First-principles data

nickel monoaluminide (Pm-3m), V_Ni defect by DFT-PBEsol (remark: the same calculation in r2SCAN missed its lab check on diffusion in compounds) → diffusion energy barrier 2.67 eV, activation energy for diffusion (formation + migration), stoichiometric crystal at 300 °C 3.34 eV
amorphous In-Ga-Zn oxide (In:Ga:Zn = 1:3:6), random atom, defect-free by r2SCAN ΔSCF (remark: not checked against measurements; a learned potential made the glass) → Ga 2p core-level shift (CLS) averaged over 8 sites and referenced to the mean Ga binding energy in the defect-free film -0.06 eV, Eb(Ga 2p, lowest of 8 sites) − Eb(Ga 2p, defect-free film mean) -0.35 eV, highest Ga 2p core-level shift among 8 sites, relative to the mean Ga 2p binding energy of the defect-free film 0.36 eV, Ga 2p ΔBE spread (1σ over 8 sites) 0.22 eV, In 3d core-level shift (CLS) averaged over 8 sites and referenced to the mean In binding energy in the defect-free film 0.09 eV, Eb(In 3d, lowest of 8 sites) − Eb(In 3d, defect-free film mean) -0.15 eV
uncovered (110) face of molybdenum, N atom (bonded to H, C and N, and to Mo of the surface) of intact adsorbed benzotriazole, surface concentration Γ = 0.89 nm⁻² by r2SCAN on r2SCAN+rVV10 geometries → Bader atomic charge q(N) in the electronic ground state -0.90 e, Bader charge on N in the core-hole state, including the charge of the hole -1.02 e, number of electrons gained by the adsorbate on core-hole formation from Bader analysis, which overestimates the charge transfer 0.78
amorphous Hf2Si2O5N2, reaction Si-O + H2O → Si-OH + H-O of one molecule with one Si-O bond, at one 1.64 Å bond picked for a low transition state, with the attacked Si bonded to 3 O and 1 N, and the leaving O to 1 Si and 2 Hf at angles of 90° and 138° to the bond by PBE0-D3(BJ) on r2SCAN+rVV10 geometries (remark: not checked against measurements; a learned potential made the glass; other bonds change too; the search is unsure in glasses with a metal) → energy of the unreacted molecule adjacent to the bond vs. the isolated molecule and guest-free glass -0.81 eV
low-density non-crystalline InGaZnO4 (mass density 5.53 g/cm³), O atom (neighbours Ga at 1.83 Å (which has 4 O), Zn at 1.88 Å (4 O), Zn at 1.92 Å (3 O); 2.6 Å from the defect) at interstitial H (charge 0; as H on metal; nearest metals Zn at 1.7 Å, Zn at 1.8 Å, Ga at 3.1 Å, Zn at 3.4 Å and Ga at 3.6 Å) by HSE06 on r2SCAN geometries (remark: a learned potential made the glass; the structure isn't a minimum in HSE06; this form is never the stable one in HSE06) → site-projected s spin magnetisation (PAW sphere) 0.003 electrons, np↑ − np↓ within the atomic PAW sphere 0.074 electrons
amorphous SiO2 surface with an OH density of 4.1 nm⁻², reaction O-H* + HfCp2Cl2 → O-Hf(C5H5)2Cl* + HCl (HfCp2Cl2 = dichlorobis(cyclopentadienyl)hafnium) at a full inhibitor layer of acetic acid (bound by AcOH + OH* → C2H3O2* + H2O; 3.4 per nm²), less one molecule per cell,, surface cell area 1.45 nm², p = 10 Pa by transition-state theory on HSE06-D3(BJ)//r2SCAN+rVV10 (remark: not checked against measurements; an unconfirmed saddle; one patch of a glass that a learned potential made; the slab has a lower form; with estimated vibrations) → Arrhenius activation energy at 250 °C, relative to the adsorbed state 1.00 eV, log10 of the surface reaction rate constant relative to the adsorbed state, k in s⁻¹, T = 250 °C 1.8, log10 of the back-reaction rate constant in s⁻¹ at 250 °C 12.4, log10 of the reactive sticking coefficient at 250 °C -6.5
CH2CH* → C2H2* + H* on Ru(10-11) by rev-vdW-DF2 (remark: this method missed its lab check) → reaction barrier measured from the adsorbed reactant 0.08 eV
moly disilicide (I4/mmm), freestanding 0.78 nm (001) film, atomic layers: 6, termination: Si on Mo (both surfaces), as-cut outer layer spacing: 1.29 Å, adsorbate: O (ordered, top surface), coverage: 9.7 atoms/nm² by RPBE on rescaled r2SCAN geometries (remark: partly reconstructed from the ideal cut) → DOS(EF) normalised by the number of atoms in the conductor 0.350 states/(eV atom)
initially clean beta-Si3N4(10-10) after adsorption of 3.0 × 10¹⁴ HCl molecules/cm², reaction HCl(g) → HCl(surface, split or whole), 1.32 nm² surface cell by (RPA+rSE)@PBEsol//r2SCAN+rVV10 (remark: not checked against measurements; a rebuilt layer, which a real surface needn't reach) → coverage-averaged reaction energy, 0 → this coverage -4.01 eV
RuCpEt(CO)2 adsorbed on Si(100)-(2×1), with one OH and one H on each dimer, and every OH on the same side of the row, non-dissociative adsorption, θ = 0.85 nm⁻² by r2SCAN+rVV10 → closest H···O hydrogen-bonding contact, surface O-H as donor 1.93 angstrom
normal Si-Si bond with added chlorine near the Si(001)/SiO2 interface in model 2, 1.9 Å deep in Si, measured from interface 1 by HISS (remark: one site in one model; a lower state of another sort isn't counted; not checked against measurements) → Eb(Cl) at constant q = 0 (vs. free Cl atom, Eb > 0 means bound) 1.19 eV
amorphous InGaZnO_x (In/Ga/Zn molar ratio 2/1/1), In atom (neighbours O at 2.03, 2.06, 2.23, 2.29, 2.31 and 2.35 Å; nearest metal Zn at 2.99 Å; 2.68 Å from the defect) at interstitial H (charge +1; as a hydroxyl; nearest metals In at 2.7 Å, In at 2.7 Å, In at 2.8 Å, In at 3.2 Å and Ga at 3.4 Å) by LAK on r2SCAN geometries (remark: such values missed their lab check, which had only other elements; a learned potential made the glass) → ¹¹⁵In quadrupolar coupling constant C_Q -264 MHz, asymmetry ηQ of the quadrupole coupling tensor 0.87
Ni2Al3 (P-3m1), O_i defect, H2O and H2 partial pressures of 1 bar each, compound formation neglected by PBEsol on rescaled r2SCAN geometries (remark: not checked against measurements; beyond the dilute limit, so only a formal value) → log10 of the equilibrium concentration of dissolved O in atoms per host atom at 100 °C -0.6, log10 of the equilibrium concentration of dissolved O in atoms per host atom at 400 °C -1.0, log10 of the equilibrium concentration of dissolved O in atoms per host atom at 800 °C -1.0
WSi2 (I4/mmm), Ta migration by the vacancy mechanism, on W's site, paired with a vacancy of W, rich limits set by the pure elements or spontaneous vacancies, ignoring other compounds by DFT (r2SCAN) (remark: this method missed its lab check; may not be converged with the cell's size; a structure wasn't relaxed in its final electronic state; an upper bound; diffusion in real samples may be far faster) → diffusion activation energy at the equilibrium vacancy concentration under W-rich conditions 10.43 eV, diffusion activation energy at the equilibrium vacancy concentration under Si-rich conditions 9.49 eV
monoclinic hafnium(IV) oxide, Os_Hf defect, global-minimum configuration found for each charge state by hybrid DFT (HSE06) (remark: the supercell may bias an open shell's anisotropy; not checked against measurements) → lowest principal value of the elastic dipole tensor for q = +1, EF = E_VBM (positive = expansive) -11.9 eV, intermediate principal component of the defect elastic dipole in charge state +1, Fermi energy at the valence-band maximum, positive for a defect that expands the host -1.9 eV, elastic dipole tensor, max. principal value (q = +1, EF at VBM, > 0 for expansion) 5.2 eV
adsorbed Mo monomer on compressively strained Ta(110) (1.5%, biaxial) by RPBE (remark: not checked against measurements) → activation energy for adatom hopping along the easiest direction 0.567 eV
a free-standing (210) film of 2 cation layers cut from brookite (Pbca) TiO2, indexed on a 9.2 × 5.4 × 5.1 Å cell, bare by LDA on r2SCAN+rVV10 geometries (remark: not checked against measurements) → surface energy per unit area (mean of both faces) 0.86 J/m², unsigned vacuum potential jump ΔV_vac between opposite faces 0.00 eV
a-InZnO (In:Zn = 1:3), Zn atom (bonded to 3 O; to 4 O without the defect; 1.61 Å from the defect) at an O vacancy (charge 0; the missing O was bonded to 2 In and 1 Zn; nearest metals Zn at 1.6 Å, In at 1.9 Å, In at 2.3 Å, Zn at 2.7 Å and Zn at 3.1 Å) by HSE06 on r2SCAN geometries (remark: such values missed their lab check; a learned potential made the glass; it may ionize in a larger cell) → ⁶⁷Zn quadrupole coupling C_Q (eQV_zz/h) -21.9 MHz
gas-phase reaction Hf(N(CH3)2)3Cp + cyclo[NHSiH2NHSiH2] → Hf(cyclo[NSiH2NHSiH2])(N(CH3)2)2Cp + HN(CH3)2, second reactant: a molecular model of a silazane ring of two Si; surface modeled: silicon nitride by transition-state theory with Eckart tunneling on ωB97M-V//ωB97X-D3(BJ) (remark: not checked against measurements; a structure keeps a stray imaginary mode) → log10 per-collision reaction probability (HPL, 100 °C) -8.6, log10 per-collision reaction probability (HPL, 200 °C) -8.3, log10 per-collision reaction probability (HPL, 300 °C) -8.1, log10 per-collision reaction probability (HPL, 400 °C) -7.9
amorphous WO3 with an OH density of 4.1 nm⁻², as a model of native W oxide, reaction O-H* + HfCl4 → O-HfCl3* + HCl, 1.46 nm² supercell by r2SCAN+rVV10 (remark: not checked against measurements; one patch of a glass that a learned potential made) → ΔE, separated reactants → adsorbed products -1.03 eV, reaction energy between isolated reactants and isolated products -0.73 eV, energy required to desorb the gaseous product 0.30 eV
regular Hf-O bond near the a-HfO2/a-In3GaZn2O8 interface, 1.7 Å into the amorphous HfO2 from interface 2, total charge 0, reaction: Hf-O + H2 → Hf-H + H-O by r2SCAN+rVV10 + transition-state theory with a kT/h prefactor (remark: one path at one site in one model; not checked against measurements) → lg(kf/s⁻¹), ZPE-corrected, at 125 °C -1.0, lg(kf/s⁻¹), ZPE-corrected, at 400 °C 4.9, zero-point-corrected log10 of the reverse reaction rate in s⁻¹ at 125 °C 8.4, zero-point-corrected log10 of the reverse reaction rate in s⁻¹ at 400 °C 10.5
the reaction Si(CH3)2* → SiCH3* + CH3* on Al-terminated θ-CuAl2(001) by r2SCAN+rVV10//rev-vdW-DF2 (remark: the same calculation in rev-vdW-DF2 missed its lab check) → reaction barrier measured from the adsorbed reactant 1.01 eV
sinoite (disilicon dinitride oxide), W_i defect by hybrid DFT (HSE06) (remark: a lower state may be missing; spin-orbit coupling matters here, and is left out; less sure for a partly filled d or f shell; a charge may not be stable; the host's gap may be too narrow; this method missed its lab check) → (−2/−3) CTL above the VBM 5.56 eV, (−2/−3) CTL below the CBM 1.03 eV
amorphous In-Ga-Zn oxide (In:Ga:Zn = 4:1:1), Ga atom (bonded to 4 O; 3.50 Å from the defect) at interstitial H (charge -1; as H on metal; nearest metals In at 1.9 Å, In at 2.1 Å, In at 2.9 Å, In at 3.0 Å and Zn at 3.4 Å) by DFT (r2SCAN) (remark: such values missed their lab check; a learned potential made the glass; usually not the lowest form at this charge) → ⁷¹Ga quadrupolar coupling constant C_Q 12.3 MHz, asymmetry ηQ of the quadrupole coupling tensor 0.44